Computed values

formula & case & functional & remark & Gibbs energy of the product complex relative to the separated reactants (25 °C) [kJ/mol] \\
\hline
water attack on cluster-modeled SiO₂ (SiF₃-OSiF₃) with Si-O bond rupture in aqueous solution & 3 further explicit waters, in pure water, associative path & ωB97M-V/C-PCM//B3LYP-D4 & this method missed its lab check & 2.2 \\
the aqueous cleavage of the Si-N bond of Si(NHSiH3)2(NH2)-NHSiH3 (a cluster model of silicon nitride) by H3PO4 with H3O⁺ & 3 further explicit waters, etchant at 1 mol/L, its parts already together, associative path & LC-ωPBE-D3(BJ)/SMD//B3LYP-D4 & this method missed its lab check & -80.2 \\
the aqueous cleavage of the Si-O bond of Si(OH)3-OGe(OH)3 (a cluster model of SiGe's oxide) by HF with HCl & 3 further explicit waters, etchant at 1 mol/L, its parts already together, associative path & PBE0-D3(BJ)/SMD//B3LYP-D4 & this method missed its lab check & -11.3 \\
water attack on cluster-modeled SiO₂ (Si(OH)F₂-OSiH₃) with Si-O bond rupture in aqueous solution & 6 further explicit waters, in pure water, associative path & LC-ωPBE-D3(BJ)/SMD//B3LYP-D4 & this method missed its lab check & 17.4 \\
Si–O scission in Si(OH)₃-OH(aq) by HF + H₃O⁺ & 3 further explicit waters, etchant at 1 mol/L, its parts already together, associative path & ωB97M-V/SMD//B3LYP-D4 & this method missed its lab check & -8.2 \\
aqueous oxidation of the Si-As bond of SiH2(OH)-AsH2 (a cluster model of arsenic-doped silicon) by H2O2 with F⁻ & 3 further explicit waters, etchant at 1 mol/L, its parts already together, multistep oxidation & ωB97M-V/SMD//B3LYP-D4 & this method missed its lab check & -375.3 \\
aqueous Si(GeH₃)(OH)₂-GeH₃ + F⁻ reaction (Si–Ge cleavage, SiGe cluster model) & 1 further explicit water, etchant at 1 mol/L, associative path & r²SCAN-D4/SMD//B3LYP-D4 & this method missed its lab check; with so few waters the separated reactants lie too high, so the etchant seems too reactive & -97.7 \\
Si-N bond breaking by H2O (aqueous, Si3N4 cluster model Si(OH)₃-NHSiH₃) & 4 further explicit waters, in pure water, associative path & r²SCAN-D4/SMD//B3LYP-D4 & this method missed its lab check & -27.1 \\
aqueous oxidation of the Si-H bond of SiF3-H by peracetic acid with HF & 3 further explicit waters, etchant at 1 mol/L, its parts already together, multistep oxidation & LC-ωPBE-D3(BJ)/SMD//B3LYP-D4 & this method missed its lab check & -474.1 \\
wet-etch step in which H₃PO₄ in water breaks the Si-O bond of the SiO₂ cluster model Si(OSiH₃)F₂-OSiH₃ & 6 further explicit waters, etchant at 1 mol/L, associative path & LC-ωPBE-D3(BJ)/SMD//B3LYP-D4 & this method missed its lab check & 48.6 \\
the aqueous cleavage of the V-O bond of VO(OH)2-OVO(OH)2 (a cluster model of V2O5) by OH⁻ & 3 further explicit waters, etchant at 1 mol/L, hydrolysis & r²SCAN-D4/SMD//B3LYP-D4 & this method missed its lab check; includes the metal's uptake of water; the metal may hold too few waters; forms with a further bridge, which can be much lower, were left out & -55.2 \\
Si–N bond-breaking reaction of Si(NH₂)(OH)₂-N(SiH₃)₂ (a cluster representing silicon nitride) with HF and HCl in water & 3 further explicit waters, etchant at 1 mol/L, its parts already together, associative path & PBE0-D3(BJ)/SMD//B3LYP-D4 & this method missed its lab check & -77.8 \\
Si–O bond-breaking reaction of the SiO₂ model cluster Si(OSiH₃)F₂-OSiH₃ with HF and AcOH in water & 3 further explicit waters, etchant at 1 mol/L, its parts already together, associative path & ωB97M-V/SMD//B3LYP-D4 & this method missed its lab check & 23.1 \\
F⁻-induced scission of the Zr–O bond of Zr(OSiH₃)₂(OH)-OSiH₃ (a model cluster for Zr silicate) in water & 3 further explicit waters, etchant at 1 mol/L, a path on which the metal first binds the new group & PBE0-D3(BJ)/SMD//B3LYP-D4 & this method missed its lab check; includes the metal's uptake of water; the metal may hold too few waters; forms with a further bridge, which can be much lower, were left out & -15.4 \\
silicon nitride wet-etch step in which water, aided by NH₃, cleaves the Si-N bond of the model cluster Si(NH₂)(OH)₂-N(SiH₃)₂ in aqueous solution & 3 further explicit waters, etchant at 1 mol/L, associative path & ωB97M-V/SMD//B3LYP-D4 & this method missed its lab check & -28.3 \\